{"compound": "ZnAl2Se4", "system": "free-standing 2D crystal", "method": "GGA-PBE", "valence band maximum below the vacuum level [eV]": 4.70}
{"compound": "Zr4SSe7", "system": "free-standing 2D crystal, -1.5% in-plane biaxial strain", "method": "HSE06@PBE", "valence band maximum below the vacuum level [eV]": 5.98}
{"compound": "InSb3Te6", "system": "free-standing 2D crystal", "method": "r2SCAN meta-GGA", "remark": "doubtful", "valence band maximum below the vacuum level [eV]": 4.97}
{"compound": "Sn2Ge2P2IBr", "system": "free-standing 2D crystal, -0.75% in-plane biaxial strain", "method": "HSE06 hybrid DFT", "remark": "doubtful", "valence band maximum below the vacuum level [eV]": 5.38}
{"compound": "BiTeI", "system": "free-standing 2D crystal, +0.75% in-plane biaxial strain", "method": "GGA-PBE", "remark": "doubtful", "valence band maximum below the vacuum level [eV]": 5.71}
{"compound": "AgInI2", "system": "free-standing 2D crystal", "method": "DFT-LDA", "valence band maximum below the vacuum level [eV]": 5.36}
{"compound": "GeSnSe4", "system": "sheet", "method": "HSE06 hybrid DFT", "valence band maximum below the vacuum level [eV]": 6.34}
{"compound": "Pb2SSe", "system": "free-standing 2D crystal, -0.75% in-plane biaxial strain", "method": "PBE0@PBE", "remark": "doubtful", "valence band maximum below the vacuum level [eV]": 4.79}
{"compound": "FeBrCl", "system": "free-standing 2D crystal", "method": "PBE+U", "valence band maximum below the vacuum level [eV]": 6.49}
{"compound": "ZrHfP2Cl2", "system": "free-standing 2D crystal", "method": "HSE06 hybrid DFT", "remark": "doubtful", "valence band maximum below the vacuum level [eV]": 7.23}
{"compound": "Ge2NBr", "system": "free-standing 2D crystal", "method": "HSE06@PBE", "valence band maximum below the vacuum level [eV]": 5.14}
{"compound": "MoSSe", "system": "sheet", "method": "WC", "remark": "doubtful", "valence band maximum below the vacuum level [eV]": 5.36}
{"compound": "GeSb2Te4", "system": "free-standing 2D crystal, uniaxial ε = -1% along the shortest lattice translation", "method": "GGA-PBE", "valence band maximum below the vacuum level [eV]": 4.92}
{"compound": "TiSn2Se6", "system": "free-standing 2D crystal, uniaxial ε = -1.5% along the shortest lattice translation", "method": "HSE06 hybrid DFT", "remark": "doubtful: the result may owe much to the strain of another method's geometry", "valence band maximum below the vacuum level [eV]": 5.88}
{"compound": "Al5Ga3Te4Se4", "system": "free-standing 2D crystal", "method": "HSE06@PBE", "remark": "doubtful", "valence band maximum below the vacuum level [eV]": 5.46}
{"compound": "AlNbAs2Br2", "system": "free-standing 2D crystal, +1.6% in-plane biaxial strain", "method": "HSE06@PBE", "remark": "doubtful", "valence band maximum below the vacuum level [eV]": 5.74}
{"compound": "MoS2", "system": "free-standing 2D crystal, at the lattice parameters of MoSe2", "method": "HSE06 hybrid DFT", "valence band maximum below the vacuum level [eV]": 6.16}
{"compound": "HfSSe", "system": "free-standing 2D crystal", "method": "GGA-PBE", "valence band maximum below the vacuum level [eV]": 5.82}
{"compound": "WSeTe", "system": "free-standing 2D crystal", "method": "GGA-PBE", "remark": "doubtful", "valence band maximum below the vacuum level [eV]": 5.28}
{"compound": "MoO3", "system": "free-standing 2D crystal", "method": "LAK", "valence band maximum below the vacuum level [eV]": 8.94}
{"compound": "SnSb2S2Te2", "system": "free-standing 2D crystal, -0.5% in-plane biaxial strain", "method": "GGA-PBEsol", "remark": "doubtful", "valence band maximum below the vacuum level [eV]": 4.56}
{"compound": "BiSb3Se6", "system": "free-standing 2D crystal", "method": "r2SCAN meta-GGA", "valence band maximum below the vacuum level [eV]": 5.63}
{"compound": "MgO", "system": "free-standing 2D crystal", "method": "HSE06 hybrid DFT", "valence band maximum below the vacuum level [eV]": 6.36}
{"compound": "As2Se3", "system": "free-standing 2D crystal, +0.8% in-plane biaxial strain", "method": "r2SCAN meta-GGA", "remark": "doubtful: it relaxed to a cell whose proportions differ from the given one's by over 8%", "valence band maximum below the vacuum level [eV]": 5.79}